We ran HSE06 on Ca on Al's site next to Ca on Al's site in alpha-Al2O3 (R-3c) (charge -1, spin 1/2, about C1 symmetry, nucleus: Ca with 6 O at 2.08 to 2.34 Å, part of the defect, 2.12 Å from the atom with the most spin) (remark: the isotropic part lacks core polarization) and found that its ⁴³Ca principal hyperfine constant A_1 (smallest in magnitude) is -8.83 MHz, its principal ⁴³Ca hyperfine coupling of middle magnitude is -8.86 MHz and its ⁴³Ca principal hyperfine constant A_3 (largest in magnitude) is -21.3 MHz.